Simulation summary

crystal, case, method, remark, result
a regular Si-Si bond with added 2 Cl near the interface of nitrided SiO2 on Si(001), 1.2 Å into the Si from interface 1, HSE06, one site in one model; the passivant doesn't stay bonded at the defect; the defect moves or rebonds away from this site; this method missed its lab check, transition level above valence band of Si (0/-2) 1.11 eV
monoclinic HfO2(010) with platinum(111) top and bottom electrodes, O atom (bonded to 1 Si at 1.68 Å and 2 Hf at 2.06 to 2.17 Å; bonded to the added Si; 3.9 Å into the monoclinic HfO2(010) from the electrode's outer plane) at Si on Hf's site (3.2 Å into the monoclinic HfO2(010) from the electrode's outer plane) in a stack, LAK ΔSCF on r²SCAN geometries, atoms' shifts narrowly missed their lab check; one small model of the interface; atoms move off their sites; the oxide's binding energies are probably too high, "core-level O 1s binding energy (from the Fermi level, calibrated to one measured line) 530.86 eV"
bare GaN(10-10) surface, "surface Ga atom (bonded to 3 N, and to P of the adsorbate; 0.1 Å below the adsorbate-free surface's top heavy atom) beside intact adsorbed PH3, coverage 1.01 per nm²", r²SCAN on r²SCAN+rVV10 geometries, -, "Bader charge of Ga (ground state) 1.50 e; Bader charge of Ga (with the core hole, counting its charge) 1.77 e"
0.25 ML O(fcc)/Ir(111)-(2×2), "surface O atom (bonded to 3 Ir, and to Mo of the adsorbate; 0.1 Å below the adsorbate-free surface's top heavy atom) beside intact adsorbed MoOCl4, coverage 0.98 per nm²", RPBE ΔSCF on r²SCAN+rVV10 geometries, "its lab check passed, but had no case like this; at best metastable, as a reacted form is lower", "core-level O 1s binding energy (from the Fermi level, calibrated to one measured line) 531.14 eV"
amorphous SiO2 with 4.1 F per nm², "ligand transfer F* + NbCl5 → Cl* + NbFCl4, which hands Cl to a top Si atom (originally bonded to 3 O and 1 F), 1.45 nm² cell", transition-state theory on RPBE//r²SCAN+rVV10, "r2SCAN+rVV10 missed its lab check on barriers; one patch of a glass that a learned potential made; the surface is metastable, as it has a lower form", "log10 of the rate of crossing the barrier in s⁻¹ (from the gas at 1 Torr, per free site, 150 °C) -19.7; log10 of the rate of crossing the barrier in s⁻¹ (from the gas at 1 Torr, per free site, 250 °C) -15.9; log10 of the rate of crossing the barrier in s⁻¹ (from the gas at 1 Torr, per free site, 350 °C) -13.4"
amorphous Si3N4 with 4.3 NH2 and 4.3 NH per nm², "etch step (*N)3Si(NH2) + HF(g) + HF(g) → (*N)3SiF + HF(g) + NH3(g) (HF replacing NH2, with a second HF as the proton's relay), at the Si that starts bonded to N at 1.72, N at 1.75, N at 1.77 and N at 1.77 Å, whose 1.72 Å bond breaks, 1.16 nm² cell", RPBE//r²SCAN+rVV10, "r2SCAN+rVV10 missed its lab check on barriers; a higher saddle may lie on the way; its edge-sharing tetrahedra may be unusually reactive; one patch of a glass that a learned potential made; one site of one small amorphous model; the saddle covers only a later part of the step; the saddle covers only part of the step; the surface is metastable, as it has a lower form", reverse barrier (from the adsorbed products) 1.57 eV
substitutional fluorine impurity (F_O) in amorphous In-Ga-Zn-O of composition In:Ga:Zn = 4:2:3, mean over sites, HISS, "a learned potential made the glass; not checked against measurements; some of the neutral vacancies are shallow in r2SCAN, and may ionise in a larger cell", "Fermi level, counted upwards from the conduction band minimum, at which the ion takes two electrons and parts into a neutral O vacancy and a distant ion (charge +1) 0.42 eV"
Ge(111) with a full top-site Cl termination (one Cl per top Ge atom) after adsorbing 4.8 Cl per nm², "reaction HCl(g) → Cl(surface) + 1/2 H2(g), 1.25 nm² cell", rev-vdW-DF2//r²SCAN+rVV10, "r2SCAN+rVV10 missed its lab check on metals; a rebuilt layer, which a real surface needn't reach", mean reaction energy (from zero up to this coverage) -0.11 eV